Calculated properties

formula, system, theory, remark, result
amorphous Ga-Zn oxide (Ga:Zn = 1:2), "O atom (bonded to 1 Ga and 3 Zn at 1.85 to 2.06 Å), defect-free, quenched sample 2", r²SCAN with semicore states, such values missed their lab check; a learned potential made the glass, quadrupole coupling C_Q of ¹⁷O -3.74 MHz
InGaZnO4 in a low-density amorphous state at 5.53 g/cm³, "O atom (bonded to 1 In and 2 Ga; 3.90 Å from the defect) at interstitial H (charge -1; as H on metal; nearest metals Zn at 1.6 Å, Ga at 2.0 Å, Zn at 3.0 Å, Zn at 3.1 Å and In at 3.2 Å)", r²SCAN, such values missed their lab check; a learned potential made the glass; usually not the lowest form at this charge, quadrupole coupling C_Q of ¹⁷O 4.67 MHz; field-gradient asymmetry η 0.34
non-crystalline In–Ga–Zn oxide with [In]:[Ga]:[Zn] = 4:1:1, "O atom (bonded to 3 In and 1 Zn at 2.06 to 2.33 Å), quenched sample no. 2, free of defects", r²SCAN, such values missed their lab check; a learned potential made the glass, quadrupole coupling C_Q of ¹⁷O 2.46 MHz; field-gradient asymmetry η 0.24
non-crystalline In–Ga–Zn oxide with [In]:[Ga]:[Zn] = 1:1:4, "O atom (bonded to 1 In, 1 Ga and 1 Zn; 3.66 Å from the defect) at an O vacancy holding two H (charge +2; as one H on metal and a hydroxyl; the missing O was bonded to 2 Ga and 1 Zn; nearest metals Ga at 1.8 Å, Zn at 1.9 Å, Ga at 2.0 Å, Ga at 3.2 Å and Ga at 3.4 Å)", HSE06 on r²SCAN geometries, such values missed their lab check; a learned potential made the glass, quadrupole coupling C_Q of ¹⁷O -4.60 MHz
amorphous indium gallium oxide with an atomic In:Ga ratio of 1:1, "O atom (bonded to 2 In and 1 Ga; 3.02 Å from the defect) at an O vacancy (charge +2; the missing O was bonded to 1 In and 2 Ga; nearest metals Ga at 1.7 Å, Ga at 1.8 Å, In at 2.1 Å, Ga at 3.0 Å and Ga at 3.2 Å)", r²SCAN, such values missed their lab check; a learned potential made the glass, quadrupole coupling C_Q of ¹⁷O 6.06 MHz; field-gradient asymmetry η 0.30
non-crystalline In–Ga–Zn oxide with [In]:[Ga]:[Zn] = 2:1:2, "O atom (bonded to 2 In, 1 Ga and 1 Zn; 3.55 Å from the defect) at interstitial H (charge +1; as a hydroxyl; nearest metals Ga at 2.3 Å, Ga at 2.3 Å, Zn at 2.7 Å, In at 2.8 Å and Zn at 3.0 Å)", HSE06 on r²SCAN geometries, such values missed their lab check; a learned potential made the glass, quadrupole coupling C_Q of ¹⁷O 2.86 MHz
non-crystalline In–Ga–Zn oxide with [In]:[Ga]:[Zn] = 1:3:2, "O atom (bonded to 3 Ga and 1 Zn; 3.13 Å from the defect) at an O vacancy (charge +2; the missing O was bonded to 2 In and 1 Zn; nearest metals In at 2.2 Å, In at 2.5 Å, Zn at 2.7 Å, Ga at 3.4 Å and Ga at 3.5 Å)", HSE06 on r²SCAN geometries, such values missed their lab check; a learned potential made the glass; includes a lasting rearrangement of the glass, quadrupole coupling C_Q of ¹⁷O -3.46 MHz
non-crystalline In–Ga–Zn oxide with [In]:[Ga]:[Zn] = 5:1:3, "O atom (bonded to 3 In and 1 Zn; 3.84 Å from the defect) at interstitial H (charge -1; as a hydroxyl; nearest metals In at 2.4 Å, In at 2.6 Å, In at 2.6 Å, Ga at 2.7 Å and In at 3.0 Å)", r²SCAN, "such values missed their lab check; a learned potential made the glass; the structure isn't a minimum in HSE06; it may ionize in a larger cell; metals trap two of the electrons, and in HSE06 such forms are almost never as stable as charge +1", quadrupole coupling C_Q of ¹⁷O -1.85 MHz; field-gradient asymmetry η 0.59
amorphous indium zinc oxide with an atomic In:Zn ratio of 2:1, "O atom (bonded to 4 In at 2.13 to 2.24 Å), quenched sample no. 2, free of defects", LAK on r²SCAN geometries, such values missed their lab check; a learned potential made the glass, quadrupole coupling C_Q of ¹⁷O 2.06 MHz
amorphous indium zinc oxide with an atomic In:Zn ratio of 1:1, "O atom (bonded to 2 In and 1 Zn; 2.89 Å from the defect) at an O vacancy holding one H (charge +1; as H on metal; the missing O was bonded to 2 In and 1 Zn; nearest metals In at 2.0 Å, Zn at 2.1 Å, In at 2.2 Å, In at 3.1 Å and Zn at 3.7 Å)", HSE06 on r²SCAN geometries, such values missed their lab check; a learned potential made the glass, quadrupole coupling C_Q of ¹⁷O 6.29 MHz
amorphous In-Ga-Zn oxide (In:Ga:Zn = 3:1:1), "O atom (bonded to 2 In and 1 Zn at 1.94 to 2.18 Å), defect-free, quenched sample 2", r²SCAN with semicore states, such values missed their lab check; a learned potential made the glass, quadrupole coupling C_Q of ¹⁷O 4.71 MHz
non-crystalline In–Ga–Zn oxide with [In]:[Ga]:[Zn] = 4:2:3, "O atom (bonded to 1 In and 3 Zn; 3.53 Å from the defect) at interstitial H (charge -1; as a hydroxyl; nearest metals In at 2.6 Å, In at 2.7 Å, In at 2.8 Å, In at 2.8 Å and Zn at 3.1 Å)", LAK on r²SCAN geometries, "such values missed their lab check; a learned potential made the glass; it may ionize in a larger cell; metals trap two of the electrons, and in HSE06 such forms are almost never as stable as charge +1; includes a lasting rearrangement of the glass", quadrupole coupling C_Q of ¹⁷O 2.88 MHz
amorphous indium zinc oxide with an atomic In:Zn ratio of 1:5, "O atom (bonded to 4 Zn; 3.11 Å from the defect) at an O vacancy holding one H (charge -1; as H on metal; the missing O was bonded to 1 In and 3 Zn; nearest metals Zn at 1.8 Å, Zn at 2.2 Å, In at 2.3 Å, Zn at 2.5 Å and Zn at 3.1 Å)", r²SCAN, "such values missed their lab check; a learned potential made the glass; it may ionize in a larger cell; metals trap two of the electrons, and in HSE06 such forms are almost never as stable as charge +1", quadrupole coupling C_Q of ¹⁷O 1.51 MHz; field-gradient asymmetry η 0.58
amorphous indium zinc oxide with an atomic In:Zn ratio of 1:2, "O atom (bonded to 1 In and 3 Zn; 3.47 Å from the defect) at an O vacancy holding one H (charge -1; as H on metal; the missing O was bonded to 4 In; nearest metals In at 1.9 Å, In at 2.2 Å, In at 2.3 Å, In at 2.7 Å and Zn at 2.9 Å)", LAK on r²SCAN geometries, "such values missed their lab check; a learned potential made the glass; it may ionize in a larger cell; metals trap two of the electrons, and in HSE06 such forms are almost never as stable as charge +1", quadrupole coupling C_Q of ¹⁷O 2.89 MHz
amorphous Ga2O3, "O atom (neighbours Ga at 1.92 Å (which has 5 O), Ga at 1.94 Å (6 O), Ga at 1.96 Å (5 O); 3.09 Å from the defect) at an O vacancy holding one H (charge +1; as H on metal; the missing O was bonded to 3 Ga; nearest metals Ga at 1.7 Å, Ga at 1.8 Å, Ga at 2.4 Å, Ga at 3.0 Å and Ga at 3.1 Å)", r²SCAN, such values missed their lab check; a learned potential made the glass; includes a lasting rearrangement of the glass, quadrupole coupling C_Q of ¹⁷O -4.36 MHz; field-gradient asymmetry η 0.82
amorphous In-Ga-Zn oxide (In:Ga:Zn = 1:3:6), "O atom (bonded to 4 Zn; 3.65 Å from the defect) at an O vacancy holding one H (charge -1; as H on metal; the missing O was bonded to 1 Ga and 3 Zn; nearest metals Ga at 1.8 Å, Zn at 1.9 Å, Zn at 2.2 Å, Zn at 2.6 Å and Zn at 3.3 Å)", r²SCAN, "such values missed their lab check; a learned potential made the glass; metals trap two of the electrons, and in HSE06 such forms are almost never as stable as charge +1", quadrupole coupling C_Q of ¹⁷O 2.44 MHz; field-gradient asymmetry η 0.77